| compound | space group | theory | result |
|---|---|---|---|
| C24H40N2Si2 | P-1, No. 2 | r2SCAN + SOC | energy separation of the spin-split valence bands 0.00 meV; valence-band linear Rashba/Dresselhaus spin-splitting coefficient 0.00 eV Å; conduction-band spin splitting 0.00 meV; CB spin-splitting coefficient α 0.00 eV Å |
| C18H16Cl4N2O2 | P-1, No. 2 | r2SCAN + SOC | energy separation of the spin-split valence bands 0.00 meV; valence-band linear Rashba/Dresselhaus spin-splitting coefficient 0.00 eV Å; conduction-band spin splitting 0.00 meV; CB spin-splitting coefficient α 0.00 eV Å |
| Sr2PO3N | Pnma, No. 62 | r2SCAN + SOC | energy separation of the spin-split valence bands 0.00 meV; valence-band linear Rashba/Dresselhaus spin-splitting coefficient 0.00 eV Å; conduction-band spin splitting 0.00 meV; CB spin-splitting coefficient α 0.00 eV Å |
| LiYGe2O6 | C2/c, No. 15 | r2SCAN + SOC | energy separation of the spin-split valence bands 0.00 meV; valence-band linear Rashba/Dresselhaus spin-splitting coefficient 0.00 eV Å; conduction-band spin splitting 0.00 meV; CB spin-splitting coefficient α 0.00 eV Å |
| KRa2BiO5 | Immm, No. 71 | r2SCAN + SOC | energy separation of the spin-split valence bands 0.00 meV; valence-band linear Rashba/Dresselhaus spin-splitting coefficient 0.00 eV Å; conduction-band spin splitting 0.00 meV; CB spin-splitting coefficient α 0.00 eV Å |
| Cs3Zn(NO3)I4 | Pnma, No. 62 | r2SCAN + SOC | energy separation of the spin-split valence bands 0.00 meV; valence-band linear Rashba/Dresselhaus spin-splitting coefficient 0.00 eV Å; conduction-band spin splitting 0.00 meV; CB spin-splitting coefficient α 0.00 eV Å |
| FeC6N6H4 | P21/c, No. 14 | r2SCAN + SOC | energy separation of the spin-split valence bands 0.00 meV; valence-band linear Rashba/Dresselhaus spin-splitting coefficient 0.00 eV Å; conduction-band spin splitting 0.00 meV; CB spin-splitting coefficient α 0.00 eV Å |
| CaZn2F6 | P-31m, No. 162 | r2SCAN + SOC | energy separation of the spin-split valence bands 0.00 meV; valence-band linear Rashba/Dresselhaus spin-splitting coefficient 0.00 eV Å; conduction-band spin splitting 0.00 meV; CB spin-splitting coefficient α 0.00 eV Å |
| N2O4 | P21/c, No. 14 | r2SCAN + SOC | energy separation of the spin-split valence bands 0.00 meV; valence-band linear Rashba/Dresselhaus spin-splitting coefficient 0.00 eV Å; conduction-band spin splitting 0.00 meV; CB spin-splitting coefficient α 0.00 eV Å |
| Ba3MgGe2O8 | P-3m1, No. 164 | r2SCAN + SOC | energy separation of the spin-split valence bands 0.00 meV; valence-band linear Rashba/Dresselhaus spin-splitting coefficient 0.00 eV Å; conduction-band spin splitting 0.00 meV; CB spin-splitting coefficient α 0.00 eV Å |
| CoAlCl6 | C2, No. 5 | r2SCAN + SOC | energy separation of the spin-split valence bands 34 meV; conduction-band spin splitting 0.00 meV |
| Cs2Mg2S3 | C2/m, No. 12 | r2SCAN + SOC | energy separation of the spin-split valence bands 0.00 meV; valence-band linear Rashba/Dresselhaus spin-splitting coefficient 0.00 eV Å; conduction-band spin splitting 0.00 meV; CB spin-splitting coefficient α 0.00 eV Å |